Within r2SCAN+rVV10, bare Cu(110) following sulfur adsorption, 5.6 × 10¹⁴ cm⁻² S added (0.72 nm² cell) is found to have a N_broken (back bonds, per cell) of 0.0.
Within r2SCAN+rVV10, initially bare Si(100), with buckled dimers (p(2×2)), after adsorbing 3.4 Cl per nm² (1.18 nm² cell) is found to have a N_broken (back bonds, per cell) of 0.0.